DFT results

compound, symmetry, case, functional, 0–0 transition energy for electron capture starting from charge state +1 [eV]
Ge4Se3S, P-1, "Ta on Ge's site, an ordered alloy, on the 2i site with 1 S + 2 Se neighbours at a mean 2.53 Å", HSE06 hybrid DFT, 0.73